Crystal	Space group	Case	Theory	Ordering energy ΔE_ord from a machine-learned interatomic potential, in cells optimised with that potential and not with DFT [meV atom⁻¹]
Li2CoInO4	P2/c	pair: Co In	a learned potential, in random cells that it relaxed and DFT didn't	9
YScPt2	Pmmn	pair: Sc Y	a learned potential, in random cells that it relaxed and DFT didn't	-4
BiCdWO4(AsO4)	I-4	pair: Bi Cd	a learned potential, in random cells that it relaxed and DFT didn't	4
BaBeGe2S6	P1	pair: Be Ge	a learned potential, in random cells that it relaxed and DFT didn't	58
ordered Li4Sn0.5Si0.5	R-3m	pair: Si Sn	a learned potential, in random cells that it relaxed and DFT didn't	-5
Al3V(OH)12	P1	pair: Al V	a learned potential, in random cells that it relaxed and DFT didn't	0.0
MgAuIn	F-43m	pair: In Mg	a learned potential, in random cells that it relaxed and DFT didn't	37